Calculated properties

KAl$_{2}$F$_{7}$ (Cmmm, #65)
functional: DD-r²SCANH+SOC
calculated band-gap energy: 12.93 eV

NbF2Cl2 (P2/c), at 4.5 GPa
functional: PBEsol+DMFT
largest lasting magnetic moment of any d shell in the paramagnetic regime: 0.919 Bohr magnetons
largest instantaneous d-electron local moment: 1.500 Bohr magnetons

NaPd$_{2}$ (Fd$\bar{3}$m, #227)
functional: r²SCAN+SOC
electronic density of states near the Fermi level (within about 0.2 eV): 0.493 states/eV per atom

AuMgBi (P3m1, #156)
functional: DFT (LDA)
heat of formation: -0.18 eV atom⁻¹

Pb4SeS2Te (C2/m)
functional: vdW-DF3-opt2
ΔE$_{mix}$ vs. C2/m Pb$_{4}$S$_{3}$Te and C2/m Pb$_{4}$Se$_{3}$Te: -1.844 meV atom⁻¹

Zn$_{2}$Sn$_{2}$AsSb$_{3}$ (C2, #5)
functional: hybrid DFT (HSE06)
effective mass of electrons: 0.03 m0

wurtzite CdSe, -2% equibiaxial strain in (10$\bar{1}$0)
functional: mBEEF
E$_{strain}$: 6.181 meV atom⁻¹
average of the two in-plane principal stresses (tension taken as positive): -1.505 GPa

rhombohedral Ge4SSeTe2 (No. 160), -0.5% biaxial strain in the (0001) plane
functional: DFT (r2SCAN)
minimum optical phonon frequency ω$_{min}$ at the Γ point (imaginary modes negative): 40.82 cm-1

AuAlSe$_{2}$ (I$\bar{4}$2d, #122), at the lattice parameters of AgAlSe$_{2}$
functional: HISS
calculated band-gap energy: 1.53 eV

Sn$_{3}$PtS$_{7}$Te (R3m, #160)
functional: GW (G0W0 from r²SCAN)
calculated band-gap energy: 1.14 eV

WAl5 (R32)
functional: DFT (r2SCAN)
atomic volume: 15.1 Å³/atom

Fe$_{2}$AlSi (P4/mmm, #123)
functional: hybrid DFT (HSE06)
electronic density of states near the Fermi level (within about 0.2 eV): 0.262 states/eV per atom
average band velocity magnitude at E$_{F}$: 6.258 10⁵ m/s
VRH shear modulus G: 160.0 GPa
polycrystalline Young's modulus (Hill): 392.5 GPa
C11: 471.7 GPa
C12: 127.1 GPa

TiCoCuAl (Pmmm, #47)
functional: PBEsol+SOC
electronic density of states near the Fermi level (within about 0.2 eV): 0.794 states/eV per atom

Cs$_{4}$TlCl$_{5}$ (I4, #79), +1.2% [100] uniaxial strain
functional: DFT (r2SCAN)
remark: without LO-TO splitting
top zone-centre optical mode: 124 cm-1

CaInN (P4/nmm, #129)
functional: DFT (r2SCAN)
remark: without LO-TO splitting
top zone-centre optical mode: 647 cm-1

Hf$_{2}$WPd (P4/mmm, #123), +4.5% [110] uniaxial strain
functional: DFT (r2SCAN)
a: 3.369 Å
lattice parameter c: 6.516 Å
density: 14.56 g/cm^3
mean nearest-neighbour (NN) spacing: 2.815 Å
shortest Hf–X distance (X in the first shell): 2.802 Å
maximum first-shell Hf–neighbour separation r$_{max}$: 3.369 Å

GaAlB$_{2}$N$_{4}$ (Amm2, #38), +1.6% equibiaxial strain in (001)
functional: DD-PBE0
calculated minimum vertical band gap: 4.636 eV

Ti$_{2}$Mo (Cmcm, #63)
functional: MACE-MPA-0 (machine-learned potential)
heat of formation: -0.07 eV atom⁻¹

Y$_{3}$PtAl$_{3}$Sn$_{2}$ (P$\bar{6}$2m, #189)
functional: hybrid DFT (HSE06)
calculated band-gap energy: 0.00 eV

Pb$_{3}$S$_{2}$Se (P$\bar{3}$m1, #164)
functional: DFT (LDA)
calculated minimum vertical band gap: 0.222 eV

Ta$_{2}$MoAu (Fm$\bar{3}$m, #225)
functional: DFT (LDA)
calculated band-gap energy: 0.00 eV

GaAl$_{2}$PSb$_{2}$ (P3m1, #156), +3.6% equibiaxial strain in (0001)
functional: hybrid DFT (HSE06)
calculated minimum vertical band gap: 0.227 eV

HgZn$_{2}$Se$_{3}$ (Cc, #9)
functional: DFT-PBEsol
Debye temperature (elastic): 217.4 K

AlB4N5 (I-4m2)
functional: DFT-PBEsol
C33: 682.2 GPa
C44: 280.5 GPa
Poisson's ratio ν$_{H}$ in the Hill approximation: 0.183
Vickers hardness predicted by an empirical model: 40.59 GPa
isotropic aggregate V$_{P}$: 14.11 km/s
transverse sound velocity v$_{t}$ of the polycrystalline aggregate: 8.786 km/s